GeSeY2 in R-3m, no. 166 was studied in r²SCAN with the coupling to phonons, where its Sommerfeld coefficient γ in r2SCAN, with any correction for spin-orbit coupling equals 1.30 mJ/(mol K²).
Within r²SCAN+rVV10, stannite-type CuGaS4Zn2 is found to have a largest acousto-optic figure of merit for longitudinal sound of 5.63 10⁻¹⁵ s³/kg, a largest Brillouin figure n⁷p²/ρv of 131 10⁻⁹ m² s/kg, a change of the mean refractive index with pressure of -1.36 10⁻³ per GPa and a largest stress-optic coefficient of 23.7 per TPa.